trigonal LaPtAlO6 [P312], -3% biaxial strain in (10-10), no Poisson relaxation / DFT-r2SCAN / average distance from each atom to its closest neighbor 1.929 Å / distance from lanthanum to the closest atom in its first coordination shell 2.356 Å / distance from lanthanum to the furthest atom in its first coordination sphere 2.386 Å
monoclinic Ga2Al2PSb3 [C2], in the unit cell of Ga2Al2AsSb3 / DFT-r2SCAN / average distance from each atom to its closest neighbor 2.520 Å / mean P-site bond distance (CN = 4) 2.429 Å
triclinic CdTiO3 [P-1], in the unit cell of CuTiO3 / DFT-PBEsol / average distance from each atom to its closest neighbor 1.892 Å / mean Cd-site bond distance (CN = 4) 2.137 Å
orthorhombic TaPd2Cu [Fmmm], in the unit cell of VPd2Cu / DFT-r2SCAN / average distance from each atom to its closest neighbor 2.679 Å / mean Ta-site bond distance (CN = 12) 2.694 Å
Y2BiC2 [I4/mmm], on the lattice of Y2BiO2 / DFT-r2SCAN / average distance from each atom to its closest neighbor 2.563 Å / mean C-site bond distance (CN = 4) 2.352 Å
rhombohedral LiKPb2Cl6 [R3], in the unit cell of LiAgPb2Cl6 / DFT-PBEsol / average distance from each atom to its closest neighbor 2.594 Å / mean K-site bond distance (CN = 6) 2.933 Å
Mo6C5 [C2/m], on the lattice of Nb6C5 / DFT-PBEsol / average distance from each atom to its closest neighbor 2.055 Å / mean Mo-site bond distance (CN = 5) 2.186 Å
Mg2AgAlTe4 [I-42m], -1.5% biaxial strain in the (100) plane, other dimensions held / DFT-HSE06 / average distance from each atom to its closest neighbor 2.669 Å / distance from tellurium to the closest atom in its first coordination shell 2.607 Å / distance from tellurium to the furthest atom in its first coordination sphere 2.800 Å
cubic Ti2Cu6B [Fm-3m], in the unit cell of Ti2Ir6B / DFT-r2SCAN / average distance from each atom to its closest neighbor 2.233 Å / average distance from the Cu site to the atoms in its nearest-neighbour shell 2.071 Å
trigonal CaMn2Sb2 [P-3m1], in the unit cell of CaMn2Bi2 / DFT-PBEsol / average distance from each atom to its closest neighbor 2.842 Å / mean Sb-site bond distance (CN = 4) 2.739 Å
monoclinic Ga5AlP2Sb4 [C2], -2.4% biaxial strain in (001), no Poisson relaxation / DFT-r2SCAN / average distance from each atom to its closest neighbor 2.434 Å / distance from phosphorus to the closest atom in its first coordination shell 2.352 Å / distance from phosphorus to the furthest atom in its first coordination sphere 2.369 Å
ZrW2NbC4 [C2/m] / DFT-r2SCAN (remark: doubtful: the cells may differ in a second way, such as a distortion that only some of them made, so their differences needn't come from the stated change) / average distance from each atom to its closest neighbor 2.179 Å / a-axis lattice constant 10.43 Å / length of lattice vector b 3.149 Å / lattice constant c 5.528 Å / conventional-cell β 99.48 deg / mean Nb-site bond distance (CN = 6) 2.244 Å
rhombohedral perovskite BiAlO3, +2% biaxial strain in (10-10), no Poisson relaxation / DFT-HSE06 / average distance from each atom to its closest neighbor 1.943 Å / distance from bismuth to the closest atom in its first coordination shell 2.228 Å / distance from bismuth to the furthest atom in its first coordination sphere 2.661 Å
GdAg2In [Fm-3m], +6.75% shear strain between [110] and [001] / DFT-PBEsol / average distance from each atom to its closest neighbor 2.880 Å / distance from gadolinium to the closest atom in its first coordination shell 2.948 Å / distance from gadolinium to the furthest atom in its first coordination sphere 3.030 Å
tetragonal TiFe2Sn [P4/mmm], in the unit cell of TiFe2Al / DFT-PBEsol / average distance from each atom to its closest neighbor 2.491 Å / mean Sn-site bond distance (CN = 8) 2.491 Å
wolframite-type GaTaO4 [P2/c], +2% biaxial strain in (010), no Poisson relaxation / DFT-HSE06 / average distance from each atom to its closest neighbor 1.951 Å / distance from oxygen to the closest atom in its first coordination shell 1.913 Å / distance from oxygen to the furthest atom in its first coordination sphere 2.131 Å
beta-AgGaO2, +1% biaxial strain in (100), no Poisson relaxation / DFT-r2SCAN / average distance from each atom to its closest neighbor 1.976 Å / distance from gallium to the closest atom in its first coordination shell 1.852 Å / distance from gallium to the furthest atom in its first coordination sphere 1.860 Å
orthorhombic Ir7Ni5 [Pmm2], in the unit cell of Co7Ni5 / DFT-PBEsol / average distance from each atom to its closest neighbor 2.383 Å / mean Ir-site bond distance (CN = 12) 2.471 Å
cubic Au7Co [Fm-3m], in the unit cell of Ir7Co / DFT-r2SCAN / average distance from each atom to its closest neighbor 2.701 Å / mean Au-site bond distance (CN = 12) 2.701 Å
orthorhombic W2RuCo5 [Amm2], uniaxial ε_[010] = +3%, ε_⊥ = 0 / DFT-r2SCAN / average distance from each atom to its closest neighbor 2.518 Å / distance from tungsten to the closest atom in its first coordination shell 2.515 Å / distance from tungsten to the furthest atom in its first coordination sphere 2.670 Å
monoclinic MnPdPt2Ni2 [P2/m], in the unit cell of MnFePt2Ni2 / DFT-PBEsol / average distance from each atom to its closest neighbor 2.538 Å / mean Pd-site bond distance (CN = 12) 2.610 Å
HfGeO4 [I41/a], +4.5% shear strain between [110] and [001] / DFT-HSE06 (remark: doubtful: two programs disagree under PBEsol) / average distance from each atom to its closest neighbor 1.823 Å / distance from oxygen to the closest atom in its first coordination shell 1.765 Å / distance from oxygen to the furthest atom in its first coordination sphere 1.768 Å
SnBrI [Pnma], +1.5% biaxial strain in the (001) plane, other dimensions held / r2SCAN+rVV10 / average distance from each atom to its closest neighbor 2.862 Å / distance from iodine to the closest atom in its first coordination shell 3.075 Å / distance from iodine to the furthest atom in its first coordination sphere 3.075 Å
orthorhombic MnInSi [Pnma], in the unit cell of MnAlSi / DFT-HSE06 / average distance from each atom to its closest neighbor 2.359 Å / mean In-site bond distance (CN = 14) 2.672 Å
cubic Tl2SnBr6 [Fm-3m], in the unit cell of Tl2SnCl6 / DFT-r2SCAN / average distance from each atom to its closest neighbor 2.783 Å / average distance from the Br site to the atoms in its nearest-neighbour shell 2.568 Å
C15 ZrFe2 [Fd-3m], in the unit cell of NpFe2 / DFT-PBEsol / average distance from each atom to its closest neighbor 2.543 Å / mean Zr-site bond distance (CN = 16) 2.851 Å
tetragonal Ti4CrN4 [I4/m], +3.6% biaxial strain in (001), no Poisson relaxation / DFT-r2SCAN / average distance from each atom to its closest neighbor 2.029 Å / distance from titanium to the closest atom in its first coordination shell 2.016 Å / distance from titanium to the furthest atom in its first coordination sphere 2.270 Å
tetragonal LiCa2RuO6 [I4/m], uniaxial ε_[110] = +1.6%, ε_⊥ = 0 / DFT-r2SCAN / average distance from each atom to its closest neighbor 1.994 Å / distance from calcium to the closest atom in its first coordination shell 2.405 Å / distance from calcium to the furthest atom in its first coordination sphere 2.660 Å
trigonal Ir3AgCu2 [P3m1], +1% biaxial strain in (10-10), no Poisson relaxation / DFT-r2SCAN / average distance from each atom to its closest neighbor 2.626 Å / distance from copper to the closest atom in its first coordination shell 2.533 Å / distance from copper to the furthest atom in its first coordination sphere 2.731 Å
CrSnO2 [P63/mmc], spins up-down-up-down / DFT-PBEsol / average distance from each atom to its closest neighbor 2.080 Å
tetragonal V4MoSi3 [I4/mcm], in the unit cell of Nb4MoSi3 / DFT-r2SCAN / average distance from each atom to its closest neighbor 2.597 Å / mean V-site bond distance (CN = 15) 2.966 Å
Ga3Al2P4Sb [R3m], -2.25% biaxial strain in the (11-20) plane, other dimensions held / DFT-r2SCAN / average distance from each atom to its closest neighbor 2.345 Å / distance from gallium to the closest atom in its first coordination shell 2.310 Å / distance from gallium to the furthest atom in its first coordination sphere 2.585 Å